Task: estimate the rev-vdW-DF2 result for the decomposition of chemisorbed or physisorbed HCO to surface-bound CO and H on Ni/Si-terminated NiSi(111) (remark: not checked against measurements).
Answer: reaction energy with each species adsorbed separately 0.51 eV

Task: estimate the RPBE//rev-vdW-DF2 result for the elementary step PO* → O* + P* on the Ru/Si-terminated (110) surface of RuSi in the CsCl structure (remark: not checked against measurements).
Answer: reaction energy with each species adsorbed separately 0.18 eV

Task: estimate the rev-vdW-DF2 result for cleavage of hydrogen from surface-bound CH<sub>3</sub>NCH<sub>2</sub>, with CH<sub>3</sub>NCH and H both staying adsorbed, on θ-CuAl<sub>2</sub>(001) terminated by aluminum (remark: not checked against measurements).
Answer: reaction energy with each species adsorbed separately 0.74 eV

Task: estimate the optB88-vdW//rev-vdW-DF2 result for the elementary step CH<sub>3</sub>CHCH<sub>2</sub>* + * → CH<sub>3</sub>CHCH* + H* on Ni(111) (remark: not checked against measurements).
Answer: reaction energy with each species adsorbed separately 0.01 eV

Task: estimate the rev-vdW-DF2 result for the reaction Si2H6* + Cl* → SiH3SiH2* + HCl* on Si-terminated C54-TiSi2(111) precovered with 10.3 Cl per nm² (1.36 nm² cell) (remark: not checked against measurements; the surface itself rearranges; the layer rearranges into a lower form than its reference; an adsorbed state may be short-lived; it may split as it lands; the layer rearranges into a higher form than its reference, and a lower one may exist; the layer has a lower arrangement that the search missed; may include a further rebuilding of the surface).
Answer: reaction energy with each species adsorbed separately 0.34 eV

Task: estimate the HSE06-D3(BJ)//r2SCAN+rVV10 result for the reaction [C4H9S]* + TiCl4 → Cl* + [C4H9S]TiCl3 at a full inhibitor layer of butanethiol (bound by BuSH + OH* → C4H9S* + H2O; 2.7 per nm²), less one molecule per cell, on amorphous TiO2 with 4.1 OH per nm² (1.46 nm² cell) (remark: not checked against measurements; in the adsorbed product the ligand only bridges to the surface; one patch of a glass that a learned potential made).
Answer: reaction energy to the adsorbed products, relative to the separated reactants -1.33 eV

Task: estimate the optB88-vdW//rev-vdW-DF2 result for the reaction cyclo[CCCH2CH2CCCH2CH]* → cyclo[CCCH2CH2CCCHCH]* + H* on Ru(0001) (remark: not checked against measurements).
Answer: reaction energy with each species adsorbed separately -0.24 eV

Task: estimate the r2SCAN+rVV10 result for the reaction Si-OH + HF → Si-F + H2O of one molecule with one Si-OH bond in a-SiO<sub>2</sub> (1 OH per 6 Si, Si<sub>36</sub>O<sub>75</sub>H<sub>6</sub> supercell) (at one 1.6 Å bond picked for a low product, with the attacked Si bonded to 4 O, and the leaving O to 1 H and 1 Si at an angle of 118° to the bond) (remark: this method missed its lab check on reaction energies; the glass is a bond-switching model).
Answer: overall reaction energy from the separated molecule and glass to the reacted glass and gaseous by-product (negative if exothermic) -0.38 eV

Q: What does optB88-vdW//rev-vdW-DF2 give for the reaction Ti(NH3)Br2* → Ti(NH2)Br2* + H* on N/Ti-terminated TiN(100) (remark: this method puts whole depositions too far uphill)?
A: The reaction energy with each species adsorbed separately is -0.47 eV.

Q: What does optB88-vdW//rev-vdW-DF2 give for CH<sub>3</sub>CH(CH<sub>3</sub>)NC(CH<sub>3</sub>)NC(CH<sub>2</sub>)CH<sub>3</sub>(ads) → CH<sub>3</sub>C(CH<sub>2</sub>)NC(CH<sub>3</sub>)NC(CH<sub>3</sub>)CH<sub>3</sub>(ads) + H(ads) on Ni-terminated δ-Ni<sub>2</sub>Si(100) (axes b < a < c) (remark: not checked against measurements)?
A: The reaction energy with each species adsorbed separately is 0.46 eV.

Task: estimate the r2SCAN+rVV10//rev-vdW-DF2 result for the reaction CpH* → (Cp)* + H* on Mo/N-terminated β-Mo2N(001) (remark: not checked against measurements).
Answer: reaction energy with each species adsorbed separately 0.18 eV

Task: estimate the ωB97M-V//r2SCAN+rVV10 result for the reaction Si-H* + SiCl4 → Si-Cl* + SiHCl3 on Si(110), with one H on each top Si atom (1.25 nm² cell) (remark: not checked against measurements).
Answer: reaction energy to the adsorbed products, relative to the separated reactants -0.43 eV, ΔE<sub>rxn</sub> (separated reactants → separated products) -0.08 eV and gaseous product desorption energy 0.35 eV